{"formula": "a-Al2O3 (7.2 OH/nm²)", "case": "C atom (in a molecule with no bond to the surface; bonded to 3 H and Hf; one of 2 alike) of intact adsorbed HfCp2Me2, θ = 0.90 nm⁻²", "xc": "HSE06 ΔSCF on r2SCAN+rVV10 geometries", "remark": "its lab check passed, but had no case like this; one small patch, and a learned potential made the glass; the surface is metastable, as it has a lower form", "C 1s BE (vs. E_vac of the adsorbate-free surface, one-point calibration to experiment) [eV]": 287.83}
{"formula": "(CH3)3CNH2 on the hfac-covered Rh(111) surface (1.3 hfac nm⁻²)", "case": "1.57 nm² cell, hfac: hexafluoroacetylacetonate", "xc": "optB88-vdW//rev-vdW-DF2", "remark": "the same calculation in rev-vdW-DF2 missed its lab check on clean surfaces; the clean surface's cell may differ in width", "shift in adsorption energy vs. the clean surface (positive if weaker) [eV]": -0.50}
{"formula": "fluorinated monoclinic HfO2(001), with 7.6 bridging F per nm²", "case": "recoil ejection of HfF from the surface, kick along the outward normal to the group HfF as a whole with ligands that it shared with its neighbours, which has 4 Hf-O, 1 Hf-F and 1 F-Hf bonds to the surface and whose Hf lies 1.13 Å below the highest atom, 1.06 nm² cell at 0 K, one trajectory after a recoil of 14.26 eV, the departing fragment being the kicked atoms with any ligands that hung on them, less any that have broken away", "xc": "r2SCAN molecular dynamics", "remark": "may be off, as the trajectory didn't conserve energy well", "normal kinetic energy of the departing fragment at 184.87 fs [eV]": 1.05, "normal kinetic energy of the departing fragment at 247.78 fs [eV]": 0.56}
{"formula": "HfZrO4", "sg": "#7", "case": "H at an interstitial site complexed with La on the Zr site, polar orthorhombic phase, Hf and Zr in alternate (001) planes, charge +1, spin 1/2, about C1 symmetry, nucleus: Hf with 7 O at 2.02 to 2.34 Å, 2.08 Å from the atom with the most spin", "xc": "PBEsol on HSE06 geometries", "remark": "a lower, rearranged state exists; the isotropic part lacks core polarization", "isotropic hyperfine coupling constant of ¹⁷⁷Hf [MHz]": -16.3, "¹⁷⁷Hf anisotropic hyperfine parameter b (A∥ = a + 2b) [MHz]": -0.73}
{"formula": "the gas-phase abstraction Ni(dmap)2 + CH3 → Ni(CH3N(CH2)CH2CH(CH3)O)(dmap) + CH4", "case": "dmap: 1-dimethylamino-2-propoxide", "xc": "ωB97M-V//ωB97X-D3(BJ) (ωB97X-V for some structures)", "remark": "this method missed its lab check on transition metals' reaction enthalpies; spin-contaminated", "enthalpy change from reactants to products at 298 K [kJ/mol]": -57.3, "ΔG_r at 1 bar and 100 °C [kJ/mol]": -63.7, "ΔG_r at 1 bar and 200 °C [kJ/mol]": -64.7, "ΔG_r at 1 bar and 300 °C [kJ/mol]": -65.6, "ΔG_r at 1 bar and 400 °C [kJ/mol]": -66.3}
{"formula": "Ce-substituted brookite TiO2 (1 Ce replacing Ti per 16 formula units)", "case": "fully relaxed, space group P1", "xc": "HSE06 on r2SCAN+rVV10 geometries", "remark": "not checked against measurements; the brookite cell's phonons weren't tested", "theoretical bandgap [eV]": 3.9}
{"formula": "bare Pt(111)", "case": "surface Pt atom (bonded to 9 Pt, and to Cl of the adsorbate; 0.1 Å above the adsorbate-free surface's top heavy atom) beside reacted ClF3 (split into ClF (on Pt) and 2 × F (on Pt)), coverage 0.94 per nm²", "xc": "r2SCAN+rVV10", "remark": "other products may be lower", "minimum bond distance r_min(Pt–Pt) [Å]": 2.79, "length of the longest platinum–platinum bond [Å]": 2.85, "distance from surface Pt to the bonded Cl atom of the adsorbate [Å]": 2.33}
{"formula": "free-standing 4-cation-layer (0001) slab of hexagonal P-3m1 La2O3", "case": "indices based on a 3.9 × 3.9 × 6.1 Å unit cell, 2×2 supercell, coverage of 3 NH3 per 53 Å² on each side", "xc": "LDA on r2SCAN+rVV10 geometries", "remark": "not checked against measurements; sensitive to the arrangement of H", "magnitude of the vacuum potential step across the slab [eV]": 0.01}
{"formula": "B adatom on W(100)", "xc": "r2SCAN+rVV10", "remark": "the slab's magnetism may be an artefact", "shortest distance to an W atom at the most stable adsorption site [Å]": 2.25, "adatom height at the lowest-energy site, relative to the outermost atom of the clean surface [Å]": 0.71, "Bader charge in the ground-state adsorption site [e]": -1.08, "size of the adatom's Hirshfeld spin moment at its lowest-energy binding site [Bohr magnetons]": 0.00}
{"formula": "an O vacancy near the interface of orthorhombic Hf0.5Zr0.5O2(100) on amorphous Al2O3", "case": "1.0 Å into the amorphous Al2O3 from interface 2, at a site bonded to 2 Al + 1 Zr", "xc": "HISS", "remark": "one site in one model; the same calculation in HSE06 missed its lab check", "CTL (+1/0) relative to the o-Hf0.5Zr0.5O2 VBM [eV]": 4.50}
{"formula": "a-In-Zn-O (cation ratio In:Zn = 5:1)", "case": "O atom (bonded to 2 In and 1 Zn; to 3 In without the defect; 1.56 Å from the defect) at interstitial H (charge -1; as a hydroxyl; nearest metals In at 2.6 Å, In at 2.7 Å, In at 2.7 Å, In at 3.0 Å and In at 3.1 Å)", "xc": "LAK on r2SCAN geometries", "remark": "such values missed their lab check; a learned potential made the glass; it may ionize in a larger cell; metals trap two of the electrons, and in HSE06 such forms are almost never as stable as charge +1; includes a lasting rearrangement of the glass", "nuclear quadrupole coupling constant C_Q of ¹⁷O [MHz]": 1.68}
{"formula": "reaction Co(acac)3* + H* → Co(acac)2* + Hacac* on Co/Si-terminated CoSi2(110)", "case": "Hacac: acetylacetone (enol), acac: acetylacetonate", "xc": "RPBE//rev-vdW-DF2", "remark": "only an estimate, as no saddle converged", "barrier height from the separately adsorbed reactants [eV]": 0.78}